At the LAK on r²SCAN geometries level, a Zn atom (bonded to 4 O at 1.96 to 2.13 Å) in amorphous InGaZnO4 (cooled at 3 K/ps) (defect-free, quenched sample 3) (remark: such values missed their lab check; a learned potential made the glass) shows a ⁶⁷Zn quadrupole coupling constant (C_Q) of 27.1 MHz.